Calculated properties

V2Ru3Zn (space group P4/mmm), Au substituting for Ru (next to 6 Ru and 8 V), 1 in 12 | PBEsol | substitution energy E_sub: 1.09 eV
CaPdAu (space group No. 12) | r2SCAN+SOC | density of states within about 0.4 eV of the Fermi energy: 0.339 states/eV per atom
Co2ZrSi2 (space group No. 139), In dopant on a Co site (In_{Co}), with 25% indium | HSEsol | density of states within about 0.4 eV of the Fermi energy: 0.316 states/eV per atom
Ni4CuAl5 (space group No. 123) | HSE06 | calculated bandgap: 0.00 eV
Sc2Ni6B (space group Fm-3m) | PBEsol | lowest zone-centre optic mode frequency (negative when imaginary): 117.8 1/cm
GaIn3N3As (space group Pm) | vdW-DF-cx | density of states within about 0.4 eV of the Fermi energy: 0.093 states/eV per atom
La2ScRh4P3 (space group No. 115), Sb dopant on a P site (Sb_{P}) (8-fold site), 1-in-12 replacement | GAM | density of states within about 0.4 eV of the Fermi energy: 0.686 states/eV per atom
Y6Ga2Al (space group P-62m), (10-10) surface, 6.7 Å film | HSE06 | calculated bandgap: 0.00 eV
CsFeI4 (space group No. 14) | r2SCAN (remark: not the ground state) | calculated largest energy gap near the Fermi level: 1.196 eV | calculated energy of the lowest unoccupied state relative to the highest occupied state: 1.196 eV
NiMoAlB2 (space group No. 12) | vdW-DF | density of states within about 0.4 eV of the Fermi energy: 0.368 states/eV per atom
TiNb5Mo6 (space group Immm) | r2SCAN+SOC | density of states within about 0.4 eV of the Fermi energy: 0.856 states/eV per atom
Y4O3 (space group No. 69) | optB88-vdW | density of states within about 0.4 eV of the Fermi energy: 0.583 states/eV per atom
HfSnO4 (space group No. 31), Ta dopant on a Hf site (Ta_{Hf}), 1-in-4 replacement | r2SCAN | a-axis lattice constant: 3.202 Å | b-axis lattice constant: 9.642 Å | c lattice constant: 4.811 Å | ⟨dNN⟩ (dopant site, 6-fold coordination): 2.022 Å | atomic volume change ΔΩ/Ω0: 0.795 %
Cs2BaCd2S4 (space group C2/m) | PBEsol | electron band mass: 0.28 m0
WMoSe2Te2 (space group No. 8), 2D form, 2L | optB88-vdW | valence band maximum below the vacuum level: 4.97 eV
Fe2Pt (space group No. 141), (001) surface plane, 5.6 Å slab | MACE-MPA-0 (machine-learned potential) | surface energy γ: 1.78 J m-2